DFT results

[r²SCAN] NiAs-type SnCu, (101̄0) surface, thickness t = 7.1 Å: work function = 4.31 eV
[LDA (VWN)] FeCoMn₂ (F4̄3m), (110) surface, thickness t = 4.0 Å: largest spin moment on one atom = 3.612 μB
[WC] Mg₂Cd₂SSeTe₂ (Pmm2) (remark: doubtful: it includes the strain energy of another functional's geometry): energy of formation = -0.76 eV/atom
[r2SCAN+D3(BJ)] LiOH (P4/nmm), sheet, 4 layers: ionization energy = 5.22 eV
[r2SCAN+SOC] PbSiGe2 (Pmn21): density of states within about 0.2 eV of the Fermi level = 0.090 states/eV per atom
[GGA-PBEsol] MnNiAl₂ (P4/mmm), neutral manganese-on-nickel antisite, vs. pure elements, 32 atoms/cell: defect formation energy = 1.14 eV
[GGA-PBEsol] CoAgSn₂ (Pmn2₁), (100) surface, thickness t = 7.8 Å: mean distance to the nearest neighbour = 2.564 Å, distance between the film's outermost nuclei = 5.766 Å, shortest distance between two atoms = 2.492 Å
[GGA-PBE] InGaAlP₃ (Cm), (010) surface, thickness t = 7.9 Å: computed smallest direct gap = 1.560 eV
[PET-OMAD-S (machine-learned potential)] TaNbW₂ (C2/c): volume = 16.5 Å³/atom
[r²SCAN] NiCu₂ (Immm), (100) surface, thickness t = 3.7 Å: work function = 4.44 eV
[GGA-PBEsol] ZrTiO₄ (I4₁/a) (remark: doubtful: it includes the strain energy of another functional's geometry): energy of formation = -3.34 eV/atom; vs expt.: ZrTiO4 (Pbcn): formation enthalpy = -2024.1 kJ/mol (298 K)
[LDA] Si₂CGe (P3m1), (112̄0) surface, thickness t = 10.3 Å: density of states within about 0.2 eV of the Fermi level = 0.193 states/eV per atom
[EAM (force field)] Pd (Fm-3m), (001) surface, 9.7 Å film: surface energy = 1.36 J/m2; vs expt.: Pd (fcc, Fm-3m): mean surface energy = 2.1 J/m²
[LDA] AlSi2TaO8 (I-4m2), neutral Si vacancy (site 2 of 2), 24-atom cell, from the pure elements (remark: doubtful): defect formation energy = 11.89 eV
[GGA-PBE] MgAl (R3̄m), tin on the aluminum site, 1/16 substitution: lattice constant a = 3.078 Å, lattice constant c = 14.51 Å, mean distance from the doped site to its 12 nearest neighbours = 3.114 Å, change in volume per atom = 1.609 %
[GGA-PBEsol] monoclinic GaAlO₃, (100) surface, thickness t = 11.7 Å: electron affinity = 3.72 eV